DFT results

compound; symmetry; case; method; remark; binding energy of interstitial hydrogen to the vacancy excluding ZPE (positive for attraction) [eV]; H–vacancy binding energy (relative to interstitial H, positive for attraction, with r2SCAN ZPE correction) [eV]
Ti3SiC2; P63/mmc; H trapped at a vacancy of C, H next to 6 Ti; PBEsol on rescaled r²SCAN geometries; not checked against measurements; 1.25; 1.22